Simulation summary

r2SCAN+rVV10 run on (010)-oriented orthorhombic rubidium zirconate surface in Pnma, No. 62 finished: surface energy σ = 0.54 J/m2
r2SCAN+rVV10 run on (110)-oriented orthorhombic rubidium cadmium chloride surface in Pnma, No. 62 finished: surface energy σ = 0.33 J/m2
r2SCAN+rVV10 run on (100)-oriented orthorhombic Bi6 In2 Sr5 surface in Pbam, No. 55 finished: surface energy σ = 0.64 J/m2
r2SCAN meta-GGA run on (011)-oriented orthorhombic C1 N4 Si2 surface in Aea2, No. 41 (remark: may be polar) finished: surface energy σ = 1.82 J/m2
r2SCAN meta-GGA run on (100)-oriented tetragonal La2 Sb1 surface in I4/mmm, No. 139 finished: surface energy σ = 0.83 J/m2
DFT (PBEsol) run on (310)-oriented cubic C1 Ga1 Ti3 surface in Pm-3m, No. 221 finished: surface energy σ = 2.49 J/m2
r2SCAN+rVV10 run on (100)-oriented half-Heusler MgPdSb surface in F-43m, No. 216 finished: surface energy σ = 1.22 J/m2
r2SCAN meta-GGA run on (010)-oriented orthorhombic As3 In5 Se3 surface in Pmm2, No. 25 finished: surface energy σ = 0.49 J/m2
r2SCAN+rVV10 run on (0001)-oriented trigonal Na1 Rh1 Se2 surface in P-3m1, No. 164 (remark: may be polar) finished: surface energy σ = 1.15 J/m2
r2SCAN meta-GGA run on (311)-oriented monoclinic Pt5 Si2 surface in C2/c, No. 15 finished: surface energy σ = 1.50 J/m2
r2SCAN+rVV10 run on (110)-oriented monoclinic As6 Ni1 Rh1 surface in C2/m, No. 12, no spin finished: surface energy σ = 1.13 J/m2
r2SCAN+rVV10 run on (10-1)-oriented triclinic Cd3 Hg8 Te12 W1 surface in P1, No. 1 (remark: perhaps lowered by a distortion) finished: surface energy σ = 0.32 J/m2